Simulation summary

amorphous indium gallium oxide with an atomic In:Ga ratio of 1:5, Ga atom (bonded to 5 O; 3.55 Å from the defect) at an O vacancy (charge 0; the missing O was bonded to 1 In and 2 Ga; nearest metals Ga at 1.5 Å, Ga at 1.7 Å, In at 2.2 Å, Ga at 3.5 Å and Ga at 3.6 Å) by DFT-r2SCAN (remark: not checked against measurements; a learned potential made the glass; with the core hole its sign may differ) -> initial-state Ga 1s binding-energy shift (relative to its element's mean in the defect-free film) 0.04 eV, initial-state Ga 1s binding-energy shift (relative to the same atom without the defect) 0.07 eV